Simulation summary

Crystal	Symmetry	Method	Pt-site Vzz [×10²¹ V/m²]	Platinum electric field gradient (EFG) asymmetry parameter
Pt2SnGe2	C2/m	r2SCAN meta-GGA	-12.4	0.28